BaZnAl3 (space group I-4m2) | DFT-HSE06 | mean density of states in a window of roughly ±0.2 eV centred on E_F 0.262 states/eV per atom | G_H 40.09 GPa | VRH Young's modulus 95.85 GPa | elastic modulus C11 97.48 GPa | elastic modulus C12 17.80 GPa | elastic modulus C13 36.99 GPa
Ta2WTi (space group Fm-3m) | DFT-PBEsol | mean density of states in a window of roughly ±0.2 eV centred on E_F 1.437 states/eV per atom | mean Fermi velocity ⟨v_F⟩ 4.681 10⁵ m/s
CdSiAs2 (cadmium silicon diarsenide) (space group P-4m2) | DFT-PBEsol | mean density of states in a window of roughly ±0.2 eV centred on E_F 0.120 states/eV per atom | G_H 25.25 GPa | VRH Young's modulus 67.12 GPa | elastic modulus C11 98.46 GPa | elastic modulus C12 40.59 GPa | elastic modulus C13 52.19 GPa
Zr3TeSe5 (space group P31m), cell parameters taken from Ti3TeSe5 | r2SCAN+D3(BJ) | mean density of states in a window of roughly ±0.2 eV centred on E_F 0.190 states/eV per atom
Cu2AuSn2 (space group P3m1), 3 GPa | DFT (LDA) | mean density of states in a window of roughly ±0.2 eV centred on E_F 0.380 states/eV per atom
MgTi3N (space group Pm-3m) | mBEEF | mean density of states in a window of roughly ±0.2 eV centred on E_F 0.589 states/eV per atom
BaPt3Si2 (space group P6/mmm) | HSEsol | mean density of states in a window of roughly ±0.2 eV centred on E_F 0.486 states/eV per atom
SrAl2GaSi (space group I4mm) | rev-vdW-DF2 | mean density of states in a window of roughly ±0.2 eV centred on E_F 0.436 states/eV per atom
Ir2TiAl4 (space group R-3m), cell parameters taken from Ir2CuAl4 | TM | mean density of states in a window of roughly ±0.2 eV centred on E_F 0.315 states/eV per atom
AgAl5 (space group P-62m) | PBEsol+D3(BJ) | mean density of states in a window of roughly ±0.2 eV centred on E_F 0.394 states/eV per atom
CaCu5 (space group F-43m) | DFT-PBEsol | mean density of states in a window of roughly ±0.2 eV centred on E_F 0.518 states/eV per atom | isotropically averaged Drude plasma energy 4.855 eV
Ir2RhCu (space group I-4m2) | WC | mean density of states in a window of roughly ±0.2 eV centred on E_F 1.026 states/eV per atom | mean Fermi velocity ⟨v_F⟩ 3.664 10⁵ m/s
Ru5Rh3 (space group Amm2) | DFT (LDA) | mean density of states in a window of roughly ±0.2 eV centred on E_F 1.007 states/eV per atom
BaPt5 (space group P6/mmm) | DFT-HSE06 (remark: doubtful) | mean density of states in a window of roughly ±0.2 eV centred on E_F 0.496 states/eV per atom
NiAl (space group Pmmn) | BEEF-vdW | mean density of states in a window of roughly ±0.2 eV centred on E_F 0.508 states/eV per atom | mean Fermi velocity ⟨v_F⟩ 4.979 10⁵ m/s | isotropically averaged Drude plasma energy 5.563 eV | direction-averaged ρλ 9.260 10⁻¹⁶ Ω m²
MgHfBi (space group P4/nmm) | DFT-HSE06 | mean density of states in a window of roughly ±0.2 eV centred on E_F 0.238 states/eV per atom
Ca2AuSn (space group P4/mmm) | DFT-HSE06 | mean density of states in a window of roughly ±0.2 eV centred on E_F 0.379 states/eV per atom
La2YO3 (space group P-3m1), +2.4% biaxial strain in the (0001) plane, other dimensions held | DFT-PBEsol | mean density of states in a window of roughly ±0.2 eV centred on E_F 0.459 states/eV per atom | strain energy E_s 16.57 meV per atom | direction-averaged in-plane stress σ_ip (positive for tension) 6.812 GPa
HfTaW4 (space group Cmmm) | DFT-PBEsol | mean density of states in a window of roughly ±0.2 eV centred on E_F 0.596 states/eV per atom | G_H 111.6 GPa | VRH Young's modulus 291.4 GPa | isotropically averaged Drude plasma energy 6.130 eV | direction-averaged ρλ 9.135 10⁻¹⁶ Ω m² | isotropic Poisson ratio (VRH) 0.306
Zn2ScPd3 (space group P4/mmm) | WC | mean density of states in a window of roughly ±0.2 eV centred on E_F 0.309 states/eV per atom
Zr2CN (space group Pmmn), cell parameters taken from Nb2CN | DFT-r2SCAN | mean density of states in a window of roughly ±0.2 eV centred on E_F 0.180 states/eV per atom
TiSi (titanium monosilicide) (space group P4/mmm) | DFT (LDA) | mean density of states in a window of roughly ±0.2 eV centred on E_F 0.510 states/eV per atom | mean Fermi velocity ⟨v_F⟩ 4.927 10⁵ m/s
Y4AsTe3 (space group Cmmm) | DFT-HSE06 | mean density of states in a window of roughly ±0.2 eV centred on E_F 0.342 states/eV per atom
MgRhZn (space group P-62m) | DFT-HSE06 | mean density of states in a window of roughly ±0.2 eV centred on E_F 0.276 states/eV per atom